Fe<sub>5</sub>Co<sub>6</sub>Al(0 0 1) slab [Immm, orthorhombic], 6.0 Å thick by r2SCAN → net moment 2.02 μB per atom
Nb<sub>2</sub>W<sub>2</sub>S<sub>7</sub>Se [P1, triclinic] by rVV10 → density of states within about 0.4 eV of the Fermi level 0.514 states/eV per atom
NiAl5 [P4/mmm], (110) surface, 3.9 Å film by HISS (remark: doubtful: it includes the strain energy of another functional's geometry) → surface energy 1.36 J/m²
KPF<sub>6</sub> [R-3, rhombohedral] by HSE06 (remark: doubtful) → calculated band gap 9.74 eV
monoclinic Lu<sub>2</sub>O<sub>3</sub>(1 0 0) slab, 17.9 Å thick by HSE06 → calculated band gap 4.80 eV [expt.: bulk Lu2O3 (Ia-3): band gap = 5.5 eV]
Sr<sub>4</sub>IrO<sub>6</sub> [R-3c, rhombohedral], substitutional Ni impurity at the Ir site (NiIr), 1 in every 4 substituted by r2SCAN+rVV10 → substitution energy 0.01 eV
AuSb<sub>2</sub>S<sub>2</sub> [P2<sub>1</sub>/m, monoclinic], sheet, 1-layer by HISS → calculated band gap 0.00 eV
Ta<sub>3</sub>MoAsP<sub>3</sub> [Amm2, orthorhombic], neutral vacancy on the Ta sublattice (VTa) (next to 2 As and 4 P), calculated in a cell of 24 atoms by HISS → density of states within about 0.4 eV of the Fermi level 0.286 states/eV per atom